Calculated properties

Formula & Symmetry & Case & Functional & Defect formation energy [eV] \\
\hline
BaAgF6 & P-1 & neutral F vacancy, site 2i at 0.23 0.33 0.94, F-rich & r2SCAN meta-GGA & 1.0 \\
Er-Ir-Ga compound ErIrGa & Pnma & neutral Ga vacancy defect (Vac_Ga), Ga-rich growth conditions & r2SCAN meta-GGA & 2.5 \\
Ca2Ti3O8 & C2/m & neutral Ti vacancy, site 4h at 0 0.27 0.5, Ti-rich & r2SCAN meta-GGA & 13.3 \\
FeB-type TiSi & Pnma & neutral Si vacancy defect (Vac_Si), Si-rich growth conditions & r2SCAN meta-GGA & 2.8 \\
GeSiS4 & I-4 & neutral Si vacancy defect (Vac_Si), Si-rich growth conditions & r2SCAN meta-GGA & 4.4 \\
ZrNCl & R-3m & neutral Cl vacancy defect (Vac_Cl), Cl-rich growth conditions & r2SCAN+rVV10 & 4.0 \\
AlTi3N4 & Pm-3m & neutral Ti vacancy, Ti-rich & r2SCAN meta-GGA & 2.3 \\
rubidium copper vanadium sulfide (Rb2CuVS4) & Fddd & neutral Rb vacancy defect (Va_Rb), Rb-rich growth conditions & r2SCAN+rVV10 & 3.8 \\
L21 SnMnRh2 & - & neutral Rh vacancy defect (Vac_Rh), Rh-rich growth conditions & r2SCAN meta-GGA & 0.9 \\
wurtzite AlSb & - & neutral Al vacancy defect (Vac_Al), Al-rich growth conditions & r2SCAN+rVV10 & 2.8 \\
AlMgON & Pca21 & neutral Mg vacancy defect (Vac_Mg), Mg-rich growth conditions & r2SCAN meta-GGA & 6.7 \\
calcium indium nitride (Ca19In8N7) & Fm-3m & neutral Ca vacancy defect (Vac_Ca), 48h position, fractional coordinates 0, 0.16, 0.16, under calcium-rich conditions & r2SCAN meta-GGA & 1.9 \\
La-Pt-Ag compound La4Pt2Ag5 & P2/m & neutral Pt vacancy defect (Vac_Pt), Pt-rich growth conditions & r2SCAN meta-GGA & 2.4 \\
Cu6SnWS8 & F-43m & neutral S vacancy, site 16e at 0.38 0.38 0.38, S-rich & r2SCAN meta-GGA & 2.2 \\
Ni5O4(AsO4)2 & C2 & neutral O vacancy, site 4c at 0.09 0.83 0.86, O-rich & r2SCAN+U & 1.1 \\
AgZnPO4 & P21/c & neutral P vacancy, P-rich & r2SCAN meta-GGA & 12.4 \\
Ba3BiP & Pnma & neutral Bi vacancy, Bi-rich & r2SCAN+rVV10 & 3.2 \\
europium palladium phosphide (EuPdP) & P63/mmc & neutral Pd vacancy defect (Vac_Pd), Pd-rich growth conditions & r2SCAN meta-GGA & 1.4 \\
Co2Si-type Fe2P & - & neutral P vacancy defect (Vac_P), P-rich growth conditions & r2SCAN meta-GGA & 2.3 \\
magnesium mercury selenide (MgHgSe2) & R3m & neutral Se vacancy defect (Vac_Se), under Se-rich growth conditions, 3a site at x = 0, y = 0, z = 0.88 & r2SCAN+rVV10 & 1.8 \\
In6IrO12 & R-3 & neutral Ir vacancy, Ir-rich & r2SCAN meta-GGA & 7.7 \\
barium lanthanum manganese sulfide (BaLa2MnS5) & I4/mcm & neutral Ba vacancy defect (Vac_Ba), Ba-rich growth conditions & r2SCAN meta-GGA & 7.0 \\
barium yttrium iron oxide (Ba2YFe3O8) & P4/mmm & neutral O vacancy defect (Vac_O), 2h position, fractional coordinates 0.5, 0.5, 0.32, under oxygen-rich conditions & r2SCAN+U & 3.8 \\
kagome SnFe & - & neutral Fe vacancy defect (Vac_Fe), Fe-rich growth conditions & r2SCAN meta-GGA & 0.6 \\